Calculated properties

Formula & Symmetry & System & Method & Remark & Result \\
\hline
PdPtSi2 & Pmn2_1, orthorhombic & gold on the palladium site, on 1 of 8 sublattice sites & SCAN & - & N(E) within ~0.4 eV of EF 0.278 states/eV per atom \\
HfZrN2 & P-1 & Sc substituting for Zr, 1 in 8 & DFT-PBE & - & N(E) within ~0.4 eV of EF 0.307 states/eV per atom \\
Si3GeSn2 & P3m1, trigonal & neutral vacant germanium site, 24-atom simulation cell & DFT (LDA) & doubtful & N(E) within ~0.4 eV of EF 0.299 states/eV per atom \\
Ti2ZrN3 & P-3m1, trigonal & - & LDA (VWN) & - & N(E) within ~0.4 eV of EF 0.389 states/eV per atom \\
MoB & C2/c, monoclinic & manganese on the molybdenum site, on 1 of 14 sublattice sites & DFT-PBEsol & - & N(E) within ~0.4 eV of EF 0.451 states/eV per atom; spin polarization near EF 1.59 %; cell spin magnetic moment 2.083 μ_B; largest local magnetic moment (spin contribution) 1.990 μ_B \\
NbHf2VC4 & Pmmm, orthorhombic & nitrogen on the carbon site (next to 4 Hf and 2 V), 12.5% N doping & DFT-PBEsol & - & N(E) within ~0.4 eV of EF 0.320 states/eV per atom \\
ordered Sr1.5Ca2.5InBi & Fmm2, orthorhombic & - & PBE+SOC & - & N(E) within ~0.4 eV of EF 0.622 states/eV per atom \\
NiAs-type NiTe & P63/mmc & under +0.5% of biaxial strain in the (0001) plane & DFT-PBEsol & - & N(E) within ~0.4 eV of EF 0.621 states/eV per atom \\
NbTiN2 & I4_1/amd, tetragonal & sulfur on the nitrogen site, 25% S doping & DFT-PBEsol & - & N(E) within ~0.4 eV of EF 0.454 states/eV per atom \\
SnPbLa6 & P4/mmm, tetragonal & - & DFT-PBEsol & - & N(E) within ~0.4 eV of EF 1.254 states/eV per atom \\
ordered MoSe0.75Te1.25 & Pm, monoclinic & indium on the molybdenum site (site 4 of 4), 25% In doping & PBE+D3(BJ) & - & N(E) within ~0.4 eV of EF 0.493 states/eV per atom \\
Zr5HfN6 & P-6m2, hexagonal & - & DFT-PBEsol & - & N(E) within ~0.4 eV of EF 0.267 states/eV per atom \\
TiNbAl6 & C2/m & - & DFT-PBE & - & N(E) within ~0.4 eV of EF 0.321 states/eV per atom \\
Sn4AgAuPd4 & Pm, monoclinic & antimony on the tin site (site 3 of 4), 25% Sb doping & DFT (LDA) & - & N(E) within ~0.4 eV of EF 0.313 states/eV per atom \\
Sn2Ge3Si7 & P3m1, trigonal & bismuth on the tin site (next to 4 Si), on 1 of 6 sublattice sites & vdW-DF2 & - & N(E) within ~0.4 eV of EF 0.186 states/eV per atom \\
Zr2Al4C5 & R-3m, rhombohedral & neutral vacant carbon site (next to 5 Al), 33-atom simulation cell & DFT-PBEsol & - & N(E) within ~0.4 eV of EF 0.086 states/eV per atom \\